First-principles data

| compound | symmetry | case | theory | remark | result |
|---|---|---|---|---|---|
| amorphous SiO2 with 4.1 OH per nm², carrying the product of O-H* + Mo(cht)(CO)3 → O-Mo(CO)3(cht·H)* | - | reaction Mo(CO)3(cht·H)* + H2 → MoH(CO)3* + cht·H2, cell footprint 1.45 nm² | r²SCAN+rVV10 | not checked against measurements; one patch of a glass that a learned potential made; the slab has a lower form | activation energy from the adsorbed state 1.17 eV; energy of the transition state with respect to the separated reactants 1.01 eV; reaction energy to the adsorbed products, relative to the separated reactants 0.07 eV; reaction energy from the separated reactants to the separated products 1.24 eV; reaction energy from the separated reactants to the separated products, with the surface annealed 0.92 eV; E_des of the gaseous product 1.17 eV |
| elementary step SiH3Cl* → SiH2Cl* + H* on the Si-terminated (011) surface of PtSi (axes b < a < c) | - | - | RPBE//rev-vdW-DF2 | - | transition-state energy referenced to the vapor-phase reactant 0.56 eV |
| gas-phase reaction AlH2I → AlH2 + I | - | - | rev-vdW-DF2//PBE0-D3(BJ) | not checked against measurements | reaction enthalpy at 298 K 335.5 kJ/mol |
| CHCCHC* → CCHC* + CH* on Rh(111) | - | - | RPBE//rev-vdW-DF2 | not checked against measurements | energy of reaction with all species adsorbed separately 0.08 eV |
| unsupported 8-cation-layer (001) slab cleaved from ferroelectric o-Hf0.5Zr0.5O2 (Pca21) | - | polar axis along c, alternating Hf and Zr planes, 2 H2O adsorbed on each surface and 1 H⁺ transferred from the positive to the negative surface per 26 Å² cell | PBEsol on r²SCAN+rVV10 geometries | not checked against measurements; sensitive to the arrangement of H | vacuum level on the side the polarization points toward minus that on the opposite side 0.58 eV |
| Mo5Si3 | I4/mcm, #140 | (100) facet, outer planes as cut: Mo2/Si2/Mo2/Mo2Si2 at depths of 0.0/0.6/1.4/2.2 Å, axes: 9.7 × 9.7 × 4.9 Å | RPBE//rev-vdW-DF2 | not checked against measurements | surface energy 2.59 J/m^2 |
| pre-reaction complex of the gas-phase protolysis Al(CH3)2Cl + HCl → Al(CH3)Cl2 + CH4 | - | S = 0 | ωB97X-D3(BJ) | - | entropy minus the summed entropies of the isolated reactants, all at 1 bar and 298 K -125.0 J/(mol K); Hirshfeld partial charge summed over the first reactant's atoms -0.20 e |
| fluorinated (110) surface of rutile TiO2 carrying 5.2 F/nm² in terminal positions and 5.2 F/nm² in bridging positions | - | etch step *TiF2 + HF(g) → *TiF2-F + H (on 1 O) (HF splitting its H-F bond), initial bond lengths of one Ti at the site: Ti–O 1.86, 1.90, 1.90, 2.02 Å and Ti–F 1.97, 1.97 Å, 1.15 nm² cell | transition-state theory on HSE06-D3(BJ)//r²SCAN+rVV10 | not checked against measurements; sensitive to the slab's thickness; the surface is metastable, as it has a lower form | common logarithm of the reaction frequency per free site in s⁻¹ at 25 °C, gas supplied at 1 Torr -14.4; common logarithm of the reaction frequency per free site in s⁻¹ at 250 °C, gas supplied at 1 Torr -7.4; common logarithm of the reaction frequency per free site in s⁻¹ at 600 °C, gas supplied at 1 Torr -3.6; base-10 logarithm of the forward rate constant in s⁻¹ at 25 °C, with the adsorbed state as the initial state -8.3; base-10 logarithm of the forward rate constant in s⁻¹ at 250 °C, with the adsorbed state as the initial state 0.0 |
| non-crystalline HfO2 with 6.7 surface OH groups per square nanometer | - | reaction O-H* + Hf(MeCp)2Me2 → O-Hf(MeCp)Me2* + MeCpH (Hf(MeCp)2Me2 = dimethylbis(methylcyclopentadienyl)hafnium) at a full inhibitor layer of aniline (bound by aniline + OH* → C6H6N* + H2O; 4.2 per nm²), less one molecule per cell,, cell footprint 1.19 nm² | optB88-vdW//r²SCAN+rVV10 | not checked against measurements; a surface atom is drawn up, over an unknown barrier; an unconfirmed saddle; one patch of a glass that a learned potential made | energy of the transition state with respect to the separated reactants 1.69 eV; activation energy from the adsorbed state 2.74 eV; ΔETS, inhibited minus uninhibited surface, each at its best site 1.90 eV |
| H interstitial in amorphous InGaZnO4 | - | - | HSE06 (relaxed in HSE06) | a learned potential made the glass; not checked against measurements | standard deviation over sites of the lowest single-hop barrier for proton transfer to another O, charge +1 0.25 eV |
| free-standing α-PbO2-type (Pbcn) SnO2(100) slab with 8 cation layers | - | 4.7 x 5.7 x 5.2 Å reference cell for hkl, uncovered surfaces | r²SCAN+rVV10 | not checked against measurements | mean cation q_Bader (cation layer 1 from the surface, two-face average) 2.44 e; mean cation q_Bader (cation layer 2 from the surface, two-face average) 2.59 e; mean cation q_Bader (cation layer 3 from the surface, two-face average) 2.60 e; mean cation q_Bader (cation layer 4 from the surface, two-face average) 2.60 e |
| tetragonal ZrO2 | - | point defect Cd_Zr, growth conditions chosen to minimise the dopant's formation energy, chemical potentials of -1.42 eV (Cd) and -8.96 eV (Zr) referenced to the elements | r²SCAN with HSE06 band edges | not checked against measurements | formation energy E_f of the defect with charge 0 for a Fermi level at the top of the valence band 3.25 eV; formation energy E_f of the defect with charge -1 for a Fermi level at the top of the valence band 4.98 eV; formation energy E_f of the defect with charge -2 for a Fermi level at the top of the valence band 6.01 eV; defect formation enthalpy with the Fermi energy at midgap 0.30 eV |
| β-Si3N4(0001) with 6.0 NH2 and 6.0 NH per nm² | - | cell's unreacted N-H bonds (22, held in place) around the step N-H* + SiMe2(NMe2)2 → N-SiMe(NMe2)2* + CH4, 1.5 nm² cell | PBEsol Born charges | not checked against measurements; rough, from few k-points | combined infrared band strength of their stretches prior to the step, for polarisation normal to the surface 230 km/mol |
| bare Ru(0001) | - | reaction Hf(MeCp)2Me(OMe) → Hf(MeCp)2(OMe)* + Me* (Hf(MeCp)2Me(OMe) = methoxo(methyl)bis(methylcyclopentadienyl)hafnium) at a full inhibitor layer of butanethiol (bound by BuSH → C4H9S* + ½ H2; 5.7 per nm²), 1.57 nm² cell, gas at 10 Pa | transition-state theory on optB88-vdW//r²SCAN+rVV10 | not checked against measurements; a surface atom is drawn up, over an unknown barrier; from a constrained structure, not a true saddle; the final products' energy is unknown; the inhibitors move aside, over an unknown barrier; with estimated vibrations | log10(net TOF / s⁻¹) at 150 °C, without competing reactions -71.2; log10(net TOF / s⁻¹) at 250 °C, without competing reactions -58.5; log10(net TOF / s⁻¹) at 350 °C, without competing reactions -49.8 |
| bare tungsten(110) | - | tetrakis(tert-butoxo)hafnium adsorbed on a full inhibitor layer of butylphosphonic acid (bound by BuPO3H2 → PC4H10O3* + ½ H2; 5.4 per nm²), less one molecule per cell,, cell footprint 1.48 nm² | r²SCAN+rVV10 | not checked against measurements; the reference layer relaxed to a lower form | molecular adsorption energy (negative if bound) -0.86 eV |
| amorphous oxide with a metal composition of In:Ga:Zn = 1:2:1 | - | In atom (neighbours O at 2.05, 2.13, 2.16, 2.26 and 2.37 Å; nearest metal Ga at 2.79 Å; 2.13 Å from the defect) at an O vacancy (charge +1; the missing O was bonded to 1 In, 1 Ga and 1 Zn; nearest metals Ga at 1.9 Å, In at 2.1 Å, Zn at 2.1 Å, Zn at 3.4 Å and Ga at 3.5 Å) | r²SCAN | a learned potential made the glass; this form is never the stable one in HSE06 | s contribution to the local spin moment in the PAW sphere 0.040 electrons; p-electron spin moment of the atom within its PAW sphere 0.037 electrons; d-projected spin population within the atomic PAW sphere 0.008 electrons |
| amorphous GaZnO_x (Ga/Zn = 5/1) | - | O atom (bonded to 3 Ga; 2.83 Å from the defect) at an O vacancy holding one H (charge +1; as H on metal; the missing O was bonded to 3 Ga; nearest metals Ga at 1.7 Å, Ga at 1.8 Å, Ga at 2.2 Å, Ga at 3.5 Å and Ga at 3.5 Å) | r²SCAN | such values missed their lab check; a learned potential made the glass | ¹⁷O QCC (C_Q) 6.24 MHz; asymmetry parameter of the nuclear quadrupole interaction 0.17 |
| *CH2NH → *CH2 + *NH on the Al-terminated (100) facet of RuAl | - | - | rev-vdW-DF2 | - | C-N separation at the saddle point for the dissociating bond 2.56 angstrom; magnitude of the TS imaginary frequency with the slab atoms held fixed 251 cm⁻¹; net adsorbate charge at the transition state from Bader analysis -2.11 e; change in forward activation energy on including zero-point energy -0.14 eV |
| the gas-phase reaction YF3 → YF2 + F | - | - | PBE0-D3(BJ) | - | R(Y-F_LG) in the reactant, LG = leaving group 1.991 angstrom; sum of Wiberg-Mayer bond orders to the leaving ligand 0.75; inverse compliance constant of the breaking bond 302 N/m; Bader fragment charge of the leaving ligand before dissociation -0.78 e; electronic dissociation energy with fragments kept at their geometries in the reactant 637 kJ/mol |
| hydroxylated α-Al2O3(0001), with 15.3 bridging OH per nm² | - | reaction O-H* + MoOCl4 → O-MoOCl3* + HCl (first ligand exchange), 1.37 nm² cell | transition-state theory on RPBE//r²SCAN+rVV10 | r2SCAN+rVV10 missed its lab check on barriers; a lower path may exist; the products lie above the transition state | log10 of the number of barrier crossings per second per free site from the gas at 1 Torr, 300 °C -7.8; log10 of the number of barrier crossings per second per free site from the gas at 1 Torr, 400 °C -6.5 |
| Mo5 cluster adsorbed on the bare (100) surface of distorted cubic TaN | - | adsorbed without reacting with the surface | GGA-PBEsol | the same calculation in r2SCAN+rVV10 missed its lab check; rests on an intact structure that is metastable against reacting with the surface; a soft, vacancy-free slab, unlike the real crystal | energy of the heaped or upright form less the flat-lying form -0.28 eV |
| the gas-phase ion-pair formation e⁻ + 1-C4H8 → allyl⁺ + CH3⁻ + e⁻ | - | parent molecule: 1-butene, allyl: allyl radical | r²SCAN-D4//ωB97X-D3(BJ) | not checked against measurements | 0 K thermochemical threshold energy 11.17 eV |
| an isolated pair of neutral C and Sr atoms | - | lowest electronic state found, relative to the separate atoms | scalar-relativistic PBE0 | not checked against measurements | interaction energy ΔE_int at 0.4 Å 953.4 eV; interaction energy ΔE_int at 0.45 Å 691.0 eV; interaction energy ΔE_int at 0.5 Å 513.6 eV; interaction energy ΔE_int at 0.6 Å 301.7 eV; interaction energy ΔE_int at 0.7 Å 184.7 eV; interaction energy ΔE_int at 0.8 Å 112.8 eV |
| rutile TiO2 with 4 Ga for Ti and 4 Sb for Ti in 8 formula units | - | lowest arrangement found, stress-free, space group P-421m, the ideal rutile cell's axes a ≤ b, single domain at 0 K and fixed strain | GGA-PBEsol | the same calculation in r2SCAN+rVV10 missed its lab check; the gap is narrow, which makes responses unsure; undoped rutile TiO2 comes out much too soft | average static dielectric constant 13.3; static dielectric constant ε0 in the a direction 14.5; static dielectric constant along b 14.5; c-axis static dielectric constant 11.0 |